Calculated properties

vdW-DF2 gives CaIrCoSi2 (calcium iridium cobalt silicide) in I-4m2 a lowest zone-center optical phonon frequency (negative if imaginary) of 151.5 1/cm.

HSE06+D3(BJ) gives ClSe2 in C2/m a cell volume per atom of 24.5 Å³ per atom.

DFT-r2SCAN predicts that MgCdGe4 (magnesium cadmium germanide) in P2/m has a DOS near E_F (about ±0.4 eV) of 0.225 states/eV per atom, a largest normal-mode wavenumber at the simulation cell's Brillouin-zone center of 269.1 1/cm and a formation energy referenced to the R-3m phases of MgGe2 and CdGe2 of 9.825 meV atom⁻¹.

r²SCAN+D4 gives Hg4MgSTe4 in I-4m2 (-1.5% biaxial strain in the (001) plane) an energy difference ΔE with respect to the unstrained lattice of 1.797 meV atom⁻¹ and an average in-plane normal stress (+ tensile, − compressive) of -0.594 GPa.

DFT-PBEsol gives BrCl5K3Lu in P1 (on the lattice of Rb3LuBrCl5) a calculated E_g (direct) of 4.769 eV.

vdW-DF2 predicts that AsHKNa in P3m1 (on the lattice of KNaPH) has a lowest zone-center optical phonon frequency (negative if imaginary) of 68.39 1/cm.

HSE12 gives Ti4C3 (titanium carbide) in R3m (on the lattice of Mo4C3) a calculated E_g of 0.00 eV.

HSEsol predicts that Be2ZnCdTe4 (beryllium zinc cadmium telluride) in Pc (remark: without LO-TO splitting) has a maximum zone-center phonon frequency (no LO-TO splitting) of 477 1/cm.

DFT-r2SCAN gives TiAuInGa in Pmmm a cell volume per atom of 17.6 Å³ per atom.

DFT-HSE06 gives CaAuC2 in Amm2 a calculated E_g of 0.00 eV.

PET-OMat-S (machine-learned potential) gives Sr2Au3Ga in Pmm2 a lowest zone-center optical phonon frequency (negative if imaginary) of 46.94 1/cm.

DFT-r2SCAN predicts that TaCo in Cmcm has a cell volume per atom of 14.1 Å³ per atom.

DFT-r2SCAN predicts that Hg3Zn3Se4Te2 in Cm (at 1 GPa) has a largest Zn–ligand distance in the first coordination shell of 2.644 Å and a volumetric strain of -1.838 %.

PBE0-1/3 predicts that CaGeSe4Tl2 in I-42m has a lowest zone-center optical phonon frequency (negative if imaginary) of 25.59 1/cm.

DFT-r2SCAN gives aluminium niobate in P2_1/c a calculated density of 4.911 g/cc, a mean nearest-neighbour distance of 1.918 Å, a lattice parameter a of 5.417 Å, a unit-cell edge length b of 4.606 Å, a cell parameter along the c axis of 5.481 Å and an angle between the a and c axes of the conventional cell of 114.6 deg.

DFT (LDA) predicts that TiZrSn2Bi2 in P4mm has a lowest zone-center optical phonon frequency (negative if imaginary) of 68.56 1/cm.

PET-OMat-S (machine-learned potential) gives Cu3S2Te2V in Cmm2 a G_H of 22.44 GPa, an E_Hill of 56.41 GPa, a ν_VRH of 0.257, a v_L (polycrystal) of 3.659 km/s, a polycrystalline shear wave velocity of 2.093 km/s and an elastic Debye temperature θ_D of 244.4 K.

DFT-PBEsol predicts that InSTe in Cmcm (at 3 GPa) (remark: doubtful: the k-mesh, or the interpolation on it, may be too coarse) has a DOS near E_F (about ±0.2 eV) of 0.203 states/eV per atom.

DFT-PBEsol gives AlPS2Se2 in P1 a K_0 of 23 GPa.

DFT (LDA) predicts that Pb4SSe2Te in P4/mmm (+0.5% biaxial strain in the (001) plane) has an energy difference ΔE with respect to the unstrained lattice of 0.679 meV atom⁻¹ and an average in-plane normal stress (+ tensile, − compressive) of 0.781 GPa.

DFT-r2SCAN gives Cu2LiSSe3V in Cm an E_form of -0.80 eV atom⁻¹.

WC gives BaAu2O4 (barium gold oxide) in I4_1/a (+2.4% uniaxial strain along [001], other dimensions held) a calculated E_g of 1.36 eV.

DFT-PBEsol gives AlAsS3Se in P1 a calculated E_g of 1.04 eV.

rVV10 predicts that Sn2SiSe6 in R-3 (on the lattice of Sn2GeSe6) has a lowest zone-center optical phonon frequency (negative if imaginary) of 53.48 1/cm.